Computed values

We ran r2SCAN on a neutral missing Sr atom in Ba2SrAg (space group R3m) (relative to the pure elements, supercell of 28 atoms) and found that its defect formation energy is 0.98 eV.
We ran SevenNet-l3i5+D3(BJ) (machine-learned potential) on the neutral O self-interstitial in LiOH (lithium hydroxide) (space group P4/nmm) (relative to the pure elements, supercell of 48 atoms) and found that its defect formation energy is 1.16 eV.
When a neutral Ca vacancy in Ca2Zn7Ga (space group P-4m2) (30-atom cell, from the pure elements) is calculated with r2SCAN, the defect formation energy is 3.22 eV.
When a neutral P interstitial in Al8P5Sb3 (space group Amm2) (32-atom cell, from the pure elements) is calculated with rSCAN (remark: doubtful: it includes the strain energy of another functional's geometry), the defect formation energy is 2.69 eV.